Calculated properties

When HfPd9Si2 (P4/mmm) is calculated with PBEsol (remark: without LO-TO splitting), the highest zone-center phonon is 243 cm-1.
We ran SevenNet-0 (machine-learned potential) on Ir6TaW (P-6m2) (remark: without LO-TO splitting) and found that its highest zone-center phonon is 159 cm-1.
We ran r²SCAN on Au2CoSn (P4/mmm) (remark: doubtful: it relaxed to a cell whose proportions differ from the given one's by over 8%; without LO-TO splitting) and found that its highest zone-center phonon is 148 cm-1.
When Co6Al5Si (Cmmm) is calculated with SevenNet-l3i5 (machine-learned potential) (remark: without LO-TO splitting), the highest zone-center phonon is 365 cm-1.
We ran PBEsol on Al2Rh2Si (P-3m1) (remark: without LO-TO splitting) and found that its highest zone-center phonon is 352 cm-1.
When O3PtSr (P6_322) is calculated with r2SCAN+D3(BJ) (remark: without LO-TO splitting), the highest zone-center phonon is 636 cm-1.
When Ag2Pb2Sr (P4/nmm) is calculated with HSEsol (remark: without LO-TO splitting), the highest zone-center phonon is 152 cm-1.
We ran SevenNet-l3i5 (machine-learned potential) on AuLa5S8 (I-4) (remark: without LO-TO splitting) and found that its highest zone-center phonon is 268 cm-1.
When Ca3O6Sc2 (I4/mmm) is calculated with PBEsol (remark: without LO-TO splitting), the highest zone-center phonon is 711 cm-1.
When Co2RuTa (P4/mmm) (+2.4% uniaxial strain along [100], other dimensions held) is calculated with PBEsol (remark: without LO-TO splitting), the highest zone-center phonon is 228 cm-1.
We ran rVV10 on C6H2F4 (P21/c) (at 2 GPa) (remark: without LO-TO splitting) and found that its highest zone-center phonon is 3183 cm-1.
We ran LDA on CuGa2Te4 (I-42m) (started as Fmm2) (remark: without LO-TO splitting) and found that its highest zone-center phonon is 236 cm-1.
We ran PBEsol on Mg2O6SbY (R3) (remark: without LO-TO splitting) and found that its highest zone-center phonon is 683 cm-1.
When Hf2RuTi (P4/mmm) is calculated with PBEsol (remark: without LO-TO splitting), the highest zone-center phonon is 225 cm-1.
We ran PBEsol on Ag8Ta (I4/mmm) (remark: without LO-TO splitting) and found that its highest zone-center phonon is 161 cm-1.
We ran vdW-DF-cx on tetragonal CHN (at 0.5 GPa) (remark: without LO-TO splitting) and found that its highest zone-center phonon is 2873 cm-1.
When C4H12Br4FeP (F-43m) (+1% biaxial strain in the (001) plane) is calculated with rVV10 (remark: without LO-TO splitting), the highest zone-center phonon is 3046 cm-1.
When Sn5S3Te2 (Immm) is calculated with PBEsol (remark: without LO-TO splitting), the highest zone-center phonon is 204 cm-1.
When Mg2PtO4 (Cmmm) is calculated with MACE-MPA-0 (machine-learned potential) (remark: without LO-TO splitting), the highest zone-center phonon is 558 cm-1.
We ran PET-OMat-S (machine-learned potential) on Cu3Pt2 (R-3m) (remark: without LO-TO splitting) and found that its highest zone-center phonon is 247 cm-1.
When CuTe2Zn (P3m1) is calculated with SevenNet-l3i5 (machine-learned potential) (remark: without LO-TO splitting), the highest zone-center phonon is 166 cm-1.
We ran BEEF-vdW on GaNi2Ti (P4/mmm) (on the lattice of TiNi2Al) (remark: without LO-TO splitting) and found that its highest zone-center phonon is 271 cm-1.
We ran PBEsol on Sc4Co2Sn5 (C2/m) (remark: without LO-TO splitting) and found that its highest zone-center phonon is 277 cm-1.
When Ac2LiOsSe6 (Fm-3m) is calculated with LDA (remark: without LO-TO splitting), the highest zone-center phonon is 388 cm-1.
We ran PET-OMat-S (machine-learned potential) on AuZnAs (P63mc) (remark: without LO-TO splitting) and found that its highest zone-center phonon is 216 cm-1.
We ran r2SCAN+D3(BJ) on C12H12S4 (P2_1/c) (remark: without LO-TO splitting) and found that its highest zone-center phonon is 3116 cm-1.
When BaSr2Sc4O9 (R-3m) is calculated with PBEsol (remark: without LO-TO splitting), the highest zone-center phonon is 747 cm-1.
We ran r²SCAN on AlGaIn2Sb4 (Amm2) (-0.5% biaxial strain in the (001) plane) (remark: without LO-TO splitting) and found that its highest zone-center phonon is 308 cm-1.
We ran MACE-MPA-0 (machine-learned potential) on As2Ga3N2Sb (Pm) (remark: without LO-TO splitting) and found that its highest zone-center phonon is 476 cm-1.
We ran MACE-MPA-0 (machine-learned potential) on Mg3Mn3Se2Te4 (P3m1) (remark: without LO-TO splitting) and found that its highest zone-center phonon is 280 cm-1.
When L12 TiAl3 (Pm-3m) (-2% uniaxial strain along [110]) is calculated with EAM (force field) (remark: without LO-TO splitting), the highest zone-center phonon is 413 cm-1.
We ran PET-MAD-S 1.6 (machine-learned potential) on HgMgPb2Te4 (Cmmm) (remark: without LO-TO splitting) and found that its highest zone-center phonon is 234 cm-1.